[PBE0@PBE] InGaSe2 in R3m: theoretical E_g = 1.60 eV
[r2SCAN+D3(BJ)-ATM] HAlS₂, freestanding sheet: average two-dimensional elastic modulus E_2D = 86.66 N/m
[r2SCAN+rVV10] Al2B4P3N3 in C2 (remark: doubtful: it includes the strain energy of another functional's geometry): ΔE_mix vs. I4̄m2 AlB₂N₃ and I4̄m2 AlB₂P₃ = 467.9 meV per atom
[DFT-PBE] BaPbHf₂O₆ in I4̄2m: cell parameter a = 5.873 Å, cell parameter along the c axis = 8.384 Å, density = 9.159 g/cm3, mean nearest-neighbour (NN) spacing = 2.228 Å, average nearest-neighbor distance around Hf (CN = 6) = 2.097 Å
[DFT-HSE06] W₂Se₃S in Cm, freestanding sheet, 1L: theoretical E_g = 2.24 eV
[PBE+D3(BJ)] GaTeCl in Pnnm, neutral Te interstitial, 24-atom cell, from the pure elements: E_f = 1.66 eV
[DFT-HSE06] ZrSn2S6, sheet: E_vac − E_CBM = 5.39 eV
[DFT-r2SCAN] InGaP2 in Pmn21, Zn substituting for Ga, 1 in 8: cell parameter a = 3.997 Å, b lattice parameter = 8.043 Å, cell parameter along the c axis = 5.673 Å, average distance from the dopant site to its 4 nearest neighbors = 2.375 Å, ΔV_atom/V_atom = -0.268 %
[DFT (LDA)] InGa2P3 in I-4m2, Si substituting for P (next to 2 Ga and 2 In), 16.7% Si: theoretical largest spacing between adjacent energy levels near the Fermi level = 0.543 eV, theoretical HOMO-LUMO energy gap ΔE_HL = 0.000 eV
[PW91] HfO2 in P42/nmc, (100) surface, 10.8 Å film (remark: doubtful: it includes the strain energy of another functional's geometry): surface energy γ = 1.31 J m⁻²
[DFT-PBE] WSSe, neutral selenium-on-sulfur antisite in a sheet, -1% in-plane biaxial strain, 36-atom supercell: thickness d from the bottommost to the topmost atom = 3.479 Å, average displacement of first-nearest-neighbor atoms away from the defect site = 0.006 Å, greatest distance moved by any host atom = 0.047 Å
[r2SCAN+rVV10] InGaAl₂N₄ in P4̄2m, neutral indium-site vacancy, supercell of 32 atoms: total magnetization of the cell = 3 μB, largest on-site spin moment = 0.511 μB